Simulation summary

PbB2O4 [P2/c] | r2SCAN | density: 5.75 g/cm³ | energy above competing phases: 29 meV/atom | cohesive energy: 6.03 eV/atom; vs experimental value: PbB2O4 (phase not stated): density = 5.598 g/cm³ (293 K, anhydrous)
Cs6Ag3Ta2SbTe12 [Cc] | r2SCAN+rVV10 | volume: 41.5 Å³/atom
AgCu2SbS4 [I-42m] | r2SCAN+rVV10 | energy of formation: -0.26 eV/atom
Cu4MgO5 [I4/m] | r2SCAN | energy of formation: -1.08 eV/atom
BiSbTeS2 [Pnma] | r2SCAN+D4 | density: 6.25 g/cm³ | energy above competing phases: 50 meV/atom
BiHf4Zr3O16(01-1) surface [P1] | r2SCAN | surface energy: 1.31 J/m2
Cs3BaSrBiO6 [C2] | r2SCAN | shear modulus: 27 GPa | Young's modulus: 69 GPa
BiCu2O4 [I41/a] | r2SCAN+U+rVV10 | shear modulus: 50 GPa | Young's modulus: 135 GPa
Li12Ge2S5 [R-3m] | r2SCAN | volume: 15.9 Å³/atom
Ba3Pb2O7 [P42/mnm] | r2SCAN | density: 7.66 g/cm³ | energy above competing phases: -2 meV/atom | cohesive energy: 4.73 eV/atom
BaCu4AsS2(102) surface [P4/mmm] | the study of adsorption in HSE06 (starting from r2SCAN's structures) | adsorption energy of H by HSE06: 0.39 eV | adsorption energy of CH3 by HSE06: 1.07 eV | adsorption energy of H less that of CH3 by HSE06: -0.68 eV
V5Si3 [I4/mcm] | r2SCAN | shear modulus: 130 GPa | Young's modulus: 323 GPa; vs experimental value: shear modulus = 101 GPa, Young's modulus = 257 GPa (D8m)